First-principles data

compound; case; theory; remark; shortest bond from adsorbate C to surface Ir [Å]; longest C-C bond length within the adsorbate [Å]
CCH2CH2CCCH2CHC adsorbed on Ir(211) with an O precoverage of 3.7 nm⁻²; supercell area of 1.09 nm²; rev-vdW-DF2; the layer rearranges into a higher form than its reference, and a lower one may exist; 1.99; 1.58